Q: What does CCSD(T)//ωB97X-D3(BJ) give for AsH2(SiH3)(g) dissociating to AsH2(g) and SiH3(g) (remark: not checked against measurements)?
A: The bond dissociation energy at 0 K is 2.71 eV.

Q: What does r2SCAN+rVV10 on rescaled rev-vdW-DF2 geometries give for substitutional As on one Al site 5.3 Å below the Al-terminated Al3Ta(110) surface (remark: the same calculation in rev-vdW-DF2 missed its lab check on pure metals)?
A: The substitution energy (As taken from gaseous AsH3 minus 3/2 H2, Al returned to solid Al) is 0.36 eV.

Q: What does r2SCAN + T-matrix and Boltzmann transport give for Nb on Al's site in alpha-Al2O3 (space group R-3c) (charge -1, 3 unpaired electrons, no free-carrier scattering, 1e20 defects/cm³, averaged over directions) (remark: this method missed its lab check on dopants that give free carriers; the defect's scattering is probably a little low; leaves out scattering by the defect's spin or reorientation)?
A: The lattice thermal conductivity at 200 K is 45.6 W/(m K), the lattice thermal conductivity at 400 K is 21.2 W/(m K) and the lattice thermal conductivity at 600 K is 14.6 W/(m K).

Q: What does r2SCAN+rVV10 give for HCOOH precursor or reactant on a fluorinated hexagonal wurtzite ZnO(10-10) surface with 11.9 fluorine atoms per nm² (molecular adsorption, coverage 0.75 nm⁻²) (remark: the surface is metastable, as it has a lower form; at best metastable, as a reacted form is lower in r2SCAN+rVV10)?
A: The net Bader charge on the adsorbate is 0.05 e and the vacuum level shift on adsorption is -0.47 eV.

Q: What does rev-vdW-DF2 give for O(ads) on Mo(110) predosed with F to 10.7 atoms per nm² (simulation cell of 1.12 nm² in the surface plane) (remark: the layer has a lower arrangement that the search missed)?
A: The shortest bond from adsorbate O to surface Mo is 2.00 Å.

Q: What does r2SCAN+rVV10 give for a free-standing (101) film of 8 cation layers cut from polar orthorhombic (Pca21) HfO2 (polar axis c, at +1.5% biaxial strain, bare) (remark: not checked against measurements; it may have no barrier to the lower form; only metastable)?
A: The mean cation Bader charge in cation layer 1 (counted from the polarization's positive face) is 2.57 e, the mean cation Bader charge in cation layer 2 (counted from the polarization's positive face) is 2.64 e, the mean cation Bader charge in cation layer 3 (counted from the polarization's positive face) is 2.66 e, the mean cation Bader charge in cation layer 4 (counted from the polarization's positive face) is 2.67 e, the mean cation Bader charge in cation layer 5 (counted from the polarization's positive face) is 2.66 e and the mean cation Bader charge in cation layer 6 (counted from the polarization's positive face) is 2.67 e.

Task: estimate the PBE0-D3(BJ)//ωB97X-D3(BJ) result for the gas-phase ion-pair process e⁻ + TaCl4(NH2) → TaCl4⁺ + NH2⁻ + e⁻ (remark: not checked against measurements).
Answer: thermochemical threshold energy at 0 K 10.17 eV

Q: What does r2SCAN + Boltzmann transport with a constant mean free path give for HfRh3 (space group Pm-3m) (r2SCAN structure) (remark: this method missed its lab check)?
A: The apparent carrier density from the size of the mean Hall coefficient at 295 K is 4.56 ×10²² cm⁻³ and the Hall mobility at 295 K per nm of mean free path is 1.84 cm²/(V s).

Q: What does LDA give for wurtzite Al0.75Sc0.25N with Zr on 6.25% of the cation sites and compensating vacancies on 2.08% of the cation sites ((0001) film at 0% biaxial strain, one quasi-random Al32Sc12Zr3N48 cell, single domain) (remark: not checked against measurements)?
A: The piezoelectric constant e33 is 3.01 C/m², the piezoelectric constant e31 is -0.75 C/m², the piezoelectric constant e15 is -0.24 C/m² and the piezoelectric constant e31,f of a clamped film is -2.76 C/m².

Task: estimate the PBE0-D3(BJ)//ωB97X-D3(BJ) result for the gas-phase dissociation InMe3(NH3) → InMe3 + NH3 (remark: not checked against measurements).
Answer: bond dissociation energy at 0 K 0.61 eV

Q: What does r2SCAN + harmonic transition-state theory give for Cl migration by the interstitial mechanism in TiN (space group Fm-3m) (at rest Cl takes a site of N and pushes that atom out, under 1 bar each of HCl and H2, as if the solution stayed dilute and no compound formed) (remark: not checked against measurements; the small cell strains the interstitial, raising its energy; the small cell strains the saddle, raising its energy)?
A: The log10 of the permeability in atoms/(m s) (100 °C) is -147.6, the log10 of the permeability in atoms/(m s) (400 °C) is -74.2 and the log10 of the permeability in atoms/(m s) (800 °C) is -40.1.

Task: estimate the HSE06 result for silicon dangling bond with two Si neighbors and one O neighbor, near the interface between Si(001) and HfO2 (at a depth of 0.5 Å in Si, measured from interface 1 between its upper (001) face and HfO2) (remark: one site in one model; this method missed its lab check).
Answer: isotropic Si-29 hyperfine coupling of the atom with the most spin (charge state 0) -468.7 MHz